| crystal | space group | system | method | result |
|---|---|---|---|---|
| Ni2ZnO4 | I41/a | - | PBEsol | ΔE_f -1.0 eV atom⁻¹ |
| Bi2O2S | I4/mmm | (1 0 1)-oriented surface, 7.3 Å film | r2SCAN+D3(BJ) | CBM depth below vacuum 2.6 eV |